First-principles data

We ran r²SCAN+rVV10 on the reaction Ge-H* + MoF6 → Ge-MoF5* + HF on Si0.5Ge0.5(100)-(2×1), with one H on each dimer atom (1.22 nm² cell) (remark: one random arrangement of the alloy) and found that its length of the new Mo-Ge bond in the product is 2.60 Å.